DFT results

We ran r2SCAN meta-GGA on Au6Ca5Sr [#65] and found that its states at Fermi level with spin-orbit coupling is 0.65 per eV per atom.